## low-density amorphous InGaZnO4 (5.53 g/cm³), O atom (bonded to 1 In, 1 Ga and 2 Zn; 3.74 Å from the defect) at interstitial H (charge +1; as a hydroxyl; nearest metals Ga at 2.4 Å, In at 2.7 Å, Ga at 2.8 Å, Zn at 2.9 Å and Ga at 2.9 Å)
HSE06 on r2SCAN geometries results
remark: such values missed their lab check; a learned potential made the glass
oxygen-17 quadrupolar coupling C_Q: 1.19 MHz